First-principles data

Calculations on rubidium peroxide in Immm, orthorhombic with r²SCAN yield a r2SCAN high-frequency relative permittivity of 2.59.
With r²SCAN, we obtain for CsLuZnSe3 in Cmcm, orthorhombic a r2SCAN high-frequency relative permittivity of 4.93.